Q: What does r2SCAN+rVV10 give for the (110) kesterite SnZnAg₂Te₄ surface?
A: The surface energy is 0.51 J/m².